La₅PtGa₃P (space group #44); DFT-r2SCAN (remark: the magnetic order is undecided); magnetization M: 0.08 μB per atom
PtSb₂S₄ (space group #164); r2SCAN+rVV10; magnetization M: 0.00 μB per atom
Ti₂TcO₆ (space group #60); DFT-HSE06; theoretical bandgap: 2.93 eV
HfPdGe (space group #186); G0W0@HSE06 with spin-orbit coupling; E_inv (G0W0, negative for inverted bands): -0.53 eV; class margin from G₀W₀ quasiparticle energies: 0.53 eV; persistent inversion energy in the single-shot GW approximation: 0.00 eV
CuFeRh₂O₅ (space group #187); r2SCAN+U; shear modulus: 57 GPa; E: 157 GPa
In₂NbO₃ (space group #3); DFT-r2SCAN; volumetric mass density: 6.24 g cm⁻³; energy above the convex hull of competing phases: 35 meV/atom; cohesive energy (E_coh): 5.22 eV atom⁻¹; total DOS at the Fermi energy: 0.16 per eV per atom
ordered LaCoGe₀.₅Si₀.₅ (space group #99); DFT-r2SCAN; magnetization M: 0.00 μB per atom
Fe₃Ni₃Sb₄ (space group #123); r2SCAN+rVV10; mean atomic volume: 16.7 Å³/atom